Task: estimate the r²SCAN result for rhombohedral Ni4AuCuSn2 (R-3m).
Answer: formation energy -0.07 eV/atom

Q: What does GGA-PBEsol give for a neutral silicon vacancy defect (site 4 of 5) in monoclinic GeSi5N8 (Pm) (28-atom supercell)?
A: The average nearest-neighbor outward relaxation at the defect site is 0.116 Å and the maximum atomic displacement in the host lattice is 0.170 Å.

Q: What does GGA-PBE give for a neutral silicon-on-germanium antisite defect (4-fold site) in cubic Ge5SiN8 (F-43m) (28-atom supercell)?
A: The average nearest-neighbor outward relaxation at the defect site is -0.081 Å and the maximum atomic displacement in the host lattice is 0.081 Å.

Q: What does MACE-MPA-0 (machine-learned potential) give for monoclinic AlInGa2Sb4 (Pm)?
A: The polycrystalline shear modulus in the Voigt-Reuss-Hill approximation is 23.22 GPa, the VRH Young's modulus is 59.93 GPa, the maximum zone-centre phonon frequency ω_max of the modelled cell is 280.2 cm⁻¹, the mixing enthalpy with respect to Pmn21 InGaSb2 and Pmn21 AlGaSb2 is 2.251 meV atom⁻¹, the Poisson's ratio (Voigt–Reuss–Hill average) is 0.290 and the theoretical Vickers hardness (H_v, empirical model) is 3.507 GPa.

Task: estimate the LDA result for a neutral sulfur vacancy defect in rhombohedral TlYS2 (R-3m) (supercell size: 28 atoms, reference: pure elements) (remark: doubtful: it includes the strain energy of another functional's geometry).
Answer: ΔE_f 4.18 eV

Q: What does r²SCAN give for the (001) facet of orthorhombic ZrTi2N3 (Immm) (13.8 Å thick layer)?
A: The E_surf is 3.02 J m⁻².

Task: estimate the GGA-PBEsol result for the (11-20) facet of trigonal InAlN2 (P3m1) (8.3 Å thick layer).
Answer: valence band maximum below the vacuum level 5.35 eV

Task: estimate the SevenNet-0 (machine-learned potential) result for the (010) facet of orthorhombic Si2P2O (Cmc21) (12.7 Å thick layer).
Answer: E_surf 0.51 J m⁻²

Task: estimate the GGA-PBE result for CuAg3Br4 (P-43m).
Answer: formation energy -0.40 eV/atom

Q: What does GGA-PBEsol give for the (100) facet of monoclinic NbP2 (C2/m) (11.6 Å thick layer)?
A: The E_surf is 2.44 J m⁻².

Task: estimate the AM05 result for a neutral selenium-on-tellurium antisite defect in rhombohedral Cd2SeTe (R3m) (28-atom supercell under -1.2% (0001) biaxial strain ({111} of the parent cubic lattice), pure-element chemical potentials) (remark: doubtful: it includes the strain energy of another functional's geometry).
Answer: ΔE_f -0.30 eV

Q: What does rev-vdW-DF2 give for the (11-20) facet of hcp Y (P63/mmc) (5.4 Å thick layer) (remark: doubtful: it includes the strain energy of another functional's geometry)?
A: The E_surf is 1.16 J m⁻².

Q: What does GGA-PBEsol give for rhombohedral Ge3Si3N8 (R-3m)?
A: The calculated maximum bandgap in the neighbourhood of the Fermi energy is 1.648 eV and the calculated HOMO-LUMO energy gap ΔE_HL is 1.648 eV.

Q: What does GGA-PBEsol give for monoclinic SiO2 (C2)?
A: The unit-cell edge length a is 6.866 Å, the lattice constant b is 7.669 Å and the cell parameter along the c axis is 6.777 Å.

Q: What does LDA give for Mg2Ti3SnO10 (Cm) (remark: doubtful)?
A: The orientationally averaged effective hole mass (harmonic average) is 1.159 m0.

Task: estimate the GGA-PBE result for the (110) facet of orthorhombic PdPtS2 (Pmm2) (12.1 Å thick layer).
Answer: EA 5.08 eV

Task: estimate the GGA-PBEsol result for a neutral Ge-on-Si antisite in Ge2SiC (P-4m2) (32-atom cell, from the pure elements).
Answer: ΔE_f 0.10 eV

Q: What does GGA-PBE give for a (0001) film of Co (around 8 angstroms thick, outermost cobalt swapped out for copper)?
A: The workfunction is 4.94 eV.

Task: estimate the HSE06@PBE result for a sheet of monoclinic PbSnO2 (P21/m) (2-layer).
Answer: calculated bandgap energy 2.10 eV

Q: What does PBE+D3(BJ) give for a sheet of trigonal Pt3Se4Te2 (P3m1) (1L nanosheet)?
A: The average nearest-neighbor distance ⟨d_NN⟩ is 2.579 Å, the out-of-plane distance between the outermost atoms is 12.61 Å and the unit-cell edge length a is 3.855 Å.

Q: What does PW91 give for the neutral copper interstitial in rhombohedral Si (R-3m) (in-plane strain: -2% biaxial, plane: (111), cell size: 32 atoms, μ_i = μ_i(pure element)) (remark: doubtful: it includes the strain energy of another functional's geometry)?
A: The ΔE_f is 1.70 eV.

Q: What does LDA give for the (11-20) facet of trigonal InGaNSb (P3m1) (3.9 Å thick layer)?
A: The EA is 3.64 eV.

Q: What does PBE+D3(BJ) give for a cadmium-for-gallium substitution (site 2 of 6) in trigonal In2Ga6Se5S3 (P3m1) (dopant: Cd, 16.7%)?
A: The unit-cell edge length a is 3.778 Å, the mean distance between the dopant and its 4 nearest neighbours is 2.627 Å and the relative change in volume per atom is 0.749 %.

Q: What does GGA-PBE give for L12 Pd3Fe?
A: The DOS within ~0.4 eV of E_F is 1.029 states/eV per atom, the spin polarization around the Fermi energy is -46.17 % and the largest local spin magnetic moment μ_spin is 3.264 μB.
In experiments on it, the ordered moment is 3 μB (for Fe, atomically ordered, neutron diffraction).

Task: estimate the GGA-PBE result for the (11-20) facet of hexagonal SrAlGe (P-6m2) (6.5 Å thick layer).
Answer: workfunction 3.55 eV

Q: What does LDA give for monoclinic Hf2Ta3NbC6 (P2/m)?
A: The DOS within ~0.4 eV of E_F is 0.298 states/eV per atom.

Q: What does MACE-MPA-0 (machine-learned potential) give for tetragonal AuReO4 (I41/a)?
A: The maximum zone-centre phonon frequency ω_max of the modelled cell is 908.4 cm⁻¹.

Q: What does SevenNet-0+D3(BJ) (machine-learned potential) give for In2TeSe (P3m1) (remark: without LO-TO splitting)?
A: The highest Γ-point phonon frequency is 219 cm⁻¹.

Q: What does WC give for the (100) facet of tetragonal LaScSi (I4/mmm) (8.7 Å thick layer) (remark: doubtful: it includes the strain energy of another functional's geometry)?
A: The E_surf is 1.35 J m⁻².

Task: estimate the GGA-PBE result for tetragonal HfZrSiGeO8 (I-4).
Answer: effective mass of electrons 1.63 m0

Q: What does revPBE give for the (100) facet of tetragonal ZrO2 (P42/nmc) (7.2 Å thick layer)?
A: The valence band maximum below the vacuum level is 5.87 eV.

Task: estimate the RPBE result for the (110) surface of CdSe (Fm-3m) (8.0 Å film).
Answer: EA 4.76 eV
Experimentally, CdSe (P63mc) has an electron affinity of 4.95 eV (approximate value).